Relaxed structures from a DFT study of RuCl4 adsorbed on Ru/Si-terminated CsCl-type RuSi(110) precovered with 12.3 H per nm²

They can include metastable forms and reference structures, such as a clean host or a free molecule. Learned potentials proposed many of the starting structures, and made any amorphous part.

A slab (Cl4H12Ru33Si32), relaxed in rev-vdW-DF2 with the first 32 atoms held:
81
Lattice="10.1525 0 0 -3.3842 9.5719 0 0 0 22.5" pbc="T T F"
Ru 0.846 1.196 6
Si 3.384 1.196 6
Ru 5.922 1.196 6
Si 8.46 1.196 6
Si 0 3.59 6
Ru 2.538 3.59 6
Si 5.076 3.59 6
Ru 7.614 3.59 6
Ru -0.846 5.982 6
Si 1.692 5.982 6
Ru 4.23 5.982 6
Si 6.768 5.982 6
Si -1.692 8.375 6
Ru 0.846 8.375 6
Si 3.384 8.375 6
Ru 5.922 8.375 6
Si 0 0 8.072
Ru 2.538 0 8.072
Si 5.076 0 8.072
Ru 7.614 0 8.072
Ru -0.846 2.393 8.072
Si 1.692 2.393 8.072
Ru 4.23 2.393 8.072
Si 6.768 2.393 8.072
Si -1.692 4.786 8.072
Ru 0.846 4.786 8.072
Si 3.384 4.786 8.072
Ru 5.922 4.786 8.072
Ru -2.538 7.179 8.072
Si 0 7.179 8.072
Ru 2.538 7.179 8.072
Si 5.076 7.179 8.072
Ru 0.846 1.186 10.088
Ru 5.878 1.185 10.1
Si 0.034 3.629 10.137
Ru 2.528 3.582 10.093
Ru 7.635 3.628 10.085
Ru 4.257 5.989 10.113
Ru 5.894 8.409 10.137
Si 3.36 1.188 10.155
Si 8.398 1.24 10.168
Si 5.081 3.572 10.203
Ru -0.818 5.996 10.18
Si 6.776 5.978 10.168
Si -1.702 8.372 10.19
Ru 0.857 8.351 10.194
Si 3.384 8.374 10.183
Si 1.768 5.959 10.268
Si -0.001 0.023 12.146
Si 5.167 0.068 12.119
Ru -0.751 2.395 12.147
Si 1.721 2.369 12.103
Si 8.455 4.671 12.138
Si 5.113 7.112 12.098
Si 0.034 7.154 12.142
Ru 2.472 0.014 12.189
Ru 4.158 2.39 12.241
Ru 7.55 7.2 12.195
Ru 7.653 0.068 12.264
Ru 5.952 4.736 12.278
Ru 0.924 4.754 12.265
Ru 2.669 7.186 12.297
H 5.779 3.009 12.874
Si 3.421 4.72 13.079
Si 7.389 2.299 13.314
H 4.73 1.305 13.398
H 1.691 3.885 13.427
H 3.79 6.747 13.426
H 7.033 4.756 13.526
H 5.18 9.059 13.509
H 6.909 0.452 13.686
H 3.585 2.823 13.712
H 5.26 5.138 13.707
H -0.462 2.216 13.758
Ru -0.637 7.615 14.295
Cl -0.239 5.286 14.517
Cl 1.698 7.952 14.532
H 3.359 4.799 14.584
Cl 2.331 0.298 14.678
Cl 7.24 7.295 14.686
H 7.09 2.515 14.76

A slab (Cl4H12Ru33Si32), relaxed in rev-vdW-DF2 with the first 32 atoms held:
81
Lattice="10.1525 0 0 -3.3842 9.5719 0 0 0 22.5" pbc="T T F"
Ru 0.846 1.196 6
Si 3.384 1.196 6
Ru 5.922 1.196 6
Si 8.46 1.196 6
Si 0 3.59 6
Ru 2.538 3.59 6
Si 5.076 3.59 6
Ru 7.614 3.59 6
Ru -0.846 5.982 6
Si 1.692 5.982 6
Ru 4.23 5.982 6
Si 6.768 5.982 6
Si -1.692 8.375 6
Ru 0.846 8.375 6
Si 3.384 8.375 6
Ru 5.922 8.375 6
Si 0 0 8.072
Ru 2.538 0 8.072
Si 5.076 0 8.072
Ru 7.614 0 8.072
Ru -0.846 2.393 8.072
Si 1.692 2.393 8.072
Ru 4.23 2.393 8.072
Si 6.768 2.393 8.072
Si -1.692 4.786 8.072
Ru 0.846 4.786 8.072
Si 3.384 4.786 8.072
Ru 5.922 4.786 8.072
Ru -2.538 7.179 8.072
Si 0 7.179 8.072
Ru 2.538 7.179 8.072
Si 5.076 7.179 8.072
Ru 0.834 1.204 10.119
Si 8.48 1.234 10.134
Si 0.025 3.637 10.148
Ru 7.622 3.605 10.135
Si 6.778 5.966 10.146
Si 3.364 1.167 10.166
Ru 5.924 1.198 10.159
Ru 2.536 3.597 10.151
Si 5.063 3.559 10.151
Ru -0.819 6 10.157
Si 1.703 5.99 10.173
Ru 4.231 5.967 10.153
Si -1.715 8.355 10.156
Ru 0.904 8.357 10.234
Si 3.391 8.389 10.177
Ru 5.873 8.407 10.154
Si 1.696 2.345 12.15
Si 5.166 7.046 12.088
Si 10.12 0.008 12.163
Si 5.07 0.052 12.211
Ru 4.169 2.328 12.238
Si 6.767 2.398 12.152
Ru -0.764 2.508 12.184
Ru 5.909 4.679 12.238
Ru 0.965 4.846 12.242
Si 3.424 4.76 12.197
Si 8.437 4.786 12.172
Ru 7.549 7.13 12.166
Si -0.046 7.172 12.2
Ru -0.989 9.509 12.17
Ru 7.668 0.167 12.309
Ru 2.744 7.202 12.356
H 3.924 8.27 13.228
H 1.374 0.402 13.401
H 1.976 4.199 13.37
H 0.049 2.075 13.547
H 8.659 3.162 13.503
H 3.384 6.266 13.542
H 5.407 9.426 13.516
H 4.9 1.724 13.571
H 3.436 2.757 13.63
H 6.664 4.108 13.573
H 5.219 5.206 13.614
H 7.032 0.816 13.666
Ru -0.571 7.816 14.404
Cl 1.673 8.319 14.43
Cl -0.091 5.463 14.486
Cl 7.29 7.357 14.676
Cl 2.47 0.31 15.416

A slab (Cl4H12Ru33Si32), relaxed in rev-vdW-DF2 with the first 32 atoms held:
81
Lattice="10.1525 0 0 -3.3842 9.5719 0 0 0 22.5" pbc="T T F"
Ru 0.846 1.196 6
Si 3.384 1.196 6
Ru 5.922 1.196 6
Si 8.46 1.196 6
Si 0 3.59 6
Ru 2.538 3.59 6
Si 5.076 3.59 6
Ru 7.614 3.59 6
Ru -0.846 5.982 6
Si 1.692 5.982 6
Ru 4.23 5.982 6
Si 6.768 5.982 6
Si -1.692 8.375 6
Ru 0.846 8.375 6
Si 3.384 8.375 6
Ru 5.922 8.375 6
Si 0 0 8.072
Ru 2.538 0 8.072
Si 5.076 0 8.072
Ru 7.614 0 8.072
Ru -0.846 2.393 8.072
Si 1.692 2.393 8.072
Ru 4.23 2.393 8.072
Si 6.768 2.393 8.072
Si -1.692 4.786 8.072
Ru 0.846 4.786 8.072
Si 3.384 4.786 8.072
Ru 5.922 4.786 8.072
Ru -2.538 7.179 8.072
Si 0 7.179 8.072
Ru 2.538 7.179 8.072
Si 5.076 7.179 8.072
Si 3.35 1.149 10.146
Ru 0.826 1.204 10.121
Ru 5.929 1.197 10.135
Si 8.475 1.219 10.138
Si 0.032 3.607 10.142
Si 5.055 3.554 10.148
Si -1.724 8.345 10.147
Ru 5.905 8.381 10.132
Ru 2.53 3.6 10.151
Ru 7.61 3.614 10.167
Ru -0.83 5.999 10.188
Si 1.71 6.003 10.202
Ru 4.239 5.974 10.175
Si 6.754 5.968 10.173
Ru 0.858 8.362 10.18
Si 3.383 8.389 10.164
Si -1.571 4.745 12.118
Si 5.09 7.193 12.144
Si 5.105 0.028 12.168
Ru 7.666 0.097 12.225
Si 1.7 2.329 12.157
Ru 4.146 2.258 12.191
Si 6.794 2.378 12.151
Ru -0.77 2.465 12.216
Si 3.419 4.739 12.178
Ru 7.491 7.098 12.223
Si 0.022 7.194 12.21
Ru -1.001 9.469 12.157
Si 6.735 9.571 12.168
Ru 5.825 4.615 12.304
Ru 0.981 4.823 12.271
Ru 2.662 7.26 12.255
H 7.231 5.457 13.09
H 1.362 0.37 13.392
H 2.116 4.374 13.413
H 3.772 6.716 13.371
H 4.849 1.549 13.506
H 8.602 3.065 13.532
H 6.415 3.683 13.545
H 6.967 0.717 13.574
H -0.015 2.007 13.595
H 3.348 2.665 13.56
H 5.056 9.107 13.57
H 5.007 5.045 13.652
Ru -0.505 7.803 14.415
Cl -0.139 5.433 14.489
Cl 1.792 8.147 14.466
Cl 7.326 7.498 14.722
Cl 2.658 0.334 15.368

A slab (Cl4H12Ru33Si32), relaxed in rev-vdW-DF2 with the first 32 atoms held:
81
Lattice="10.1525 0 0 -3.3842 9.5719 0 0 0 22.5" pbc="T T F"
Ru 0.846 1.196 6
Si 3.384 1.196 6
Ru 5.922 1.196 6
Si 8.46 1.196 6
Si 0 3.59 6
Ru 2.538 3.59 6
Si 5.076 3.59 6
Ru 7.614 3.59 6
Ru -0.846 5.982 6
Si 1.692 5.982 6
Ru 4.23 5.982 6
Si 6.768 5.982 6
Si -1.692 8.375 6
Ru 0.846 8.375 6
Si 3.384 8.375 6
Ru 5.922 8.375 6
Si 0 0 8.072
Ru 2.538 0 8.072
Si 5.076 0 8.072
Ru 7.614 0 8.072
Ru -0.846 2.393 8.072
Si 1.692 2.393 8.072
Ru 4.23 2.393 8.072
Si 6.768 2.393 8.072
Si -1.692 4.786 8.072
Ru 0.846 4.786 8.072
Si 3.384 4.786 8.072
Ru 5.922 4.786 8.072
Ru -2.538 7.179 8.072
Si 0 7.179 8.072
Ru 2.538 7.179 8.072
Si 5.076 7.179 8.072
Ru 5.931 1.175 10.117
Si 8.455 1.173 10.129
Si 5.086 3.597 10.139
Ru 7.607 3.604 10.128
Ru -0.864 5.992 10.149
Ru 4.22 5.98 10.14
Ru 0.853 8.347 10.139
Si 3.365 8.347 10.149
Ru 5.929 8.381 10.111
Ru 0.835 1.239 10.201
Si 3.39 1.181 10.169
Si -0.009 3.597 10.199
Ru 2.519 3.591 10.218
Si 1.689 5.974 10.17
Si 6.77 6.01 10.161
Si -1.69 8.391 10.182
Si 6.77 2.395 12.139
Si 8.389 4.813 12.14
Si 5.114 7.19 12.138
Si -0.011 0.043 12.175
Si 5.11 0.001 12.156
Ru 4.344 2.386 12.203
Si 3.423 4.748 12.191
Ru 5.931 4.819 12.215
Si 0.016 7.149 12.152
Ru 2.573 7.104 12.222
Ru 7.579 7.256 12.199
Ru -0.796 9.542 12.186
Ru 4.213 9.496 12.18
Si 1.891 2.272 12.345
Ru 9.156 2.355 12.267
Ru 0.774 4.789 12.274
H 0.102 3.356 13.103
H 2.07 4.446 13.313
H 3.495 6.317 13.337
H 6.805 0.428 13.521
H -0.319 1.461 13.494
H 5.09 1.826 13.55
H 6.752 4.319 13.54
H 4.945 8.929 13.541
H 8.355 2.738 13.634
H 3.683 2.927 13.587
H 5.239 5.303 13.607
H 1.642 2.406 13.803
Ru -0.624 7.594 14.323
Cl 1.724 7.907 14.498
Cl -0.26 5.286 14.601
Cl 2.435 0.27 14.692
Cl 7.252 7.329 14.704

A slab (H12Ru32Si32), relaxed in rev-vdW-DF2 with the first 32 atoms held:
76
Lattice="10.1525 0 0 -3.3842 9.5719 0 0 0 22.5" pbc="T T F"
Ru 0.846 1.196 6
Si 3.384 1.196 6
Ru 5.922 1.196 6
Si 8.46 1.196 6
Si 0 3.59 6
Ru 2.538 3.59 6
Si 5.076 3.59 6
Ru 7.614 3.59 6
Ru -0.846 5.982 6
Si 1.692 5.982 6
Ru 4.23 5.982 6
Si 6.768 5.982 6
Si -1.692 8.375 6
Ru 0.846 8.375 6
Si 3.384 8.375 6
Ru 5.922 8.375 6
Si 0 0 8.072
Ru 2.538 0 8.072
Si 5.076 0 8.072
Ru 7.614 0 8.072
Ru -0.846 2.393 8.072
Si 1.692 2.393 8.072
Ru 4.23 2.393 8.072
Si 6.768 2.393 8.072
Si -1.692 4.786 8.072
Ru 0.846 4.786 8.072
Si 3.384 4.786 8.072
Ru 5.922 4.786 8.072
Ru -2.538 7.179 8.072
Si 0 7.179 8.072
Ru 2.538 7.179 8.072
Si 5.076 7.179 8.072
Ru 0.811 1.208 10.117
Ru 5.861 1.201 10.133
Si 0.008 3.581 10.145
Ru 2.541 3.562 10.062
Ru 7.605 3.636 10.118
Ru -0.798 5.968 10.093
Ru 4.274 5.991 10.07
Ru 0.881 8.334 10.09
Si 3.347 1.181 10.163
Si 1.746 5.954 10.182
Si 6.79 6.009 10.168
Si -1.668 8.366 10.151
Si 3.401 8.391 10.168
Ru 5.873 8.432 10.172
Si 8.383 1.23 10.254
Si 5.079 3.596 10.27
Si -1.611 4.723 12.131
Ru -2.491 7.175 12.115
Ru -0.81 9.528 12.111
Si 1.746 9.484 12.097
Ru -0.808 2.377 12.231
Si 1.683 2.453 12.18
Ru 0.884 4.794 12.16
Ru 2.567 7.144 12.169
Si 5.018 7.142 12.161
Ru 7.609 0.033 12.344
Ru 4.08 2.486 12.315
Ru 5.834 4.863 12.326
Si 0.01 7.171 12.329
Si -3.323 9.561 12.274
H 5.799 3.05 12.991
Si 3.273 4.848 13.136
H 4 0.954 13.179
H 7.212 5.564 13.19
Si 7.303 2.256 13.403
H 5.079 8.974 13.596
H 6.82 0.417 13.749
H -0.567 2.263 13.849
H 0.981 4.731 13.79
H 2.612 7.094 13.8
H 3.686 2.766 13.862
H 5.393 5.146 13.861
H 3.294 4.854 14.632
H 7.079 2.461 14.866
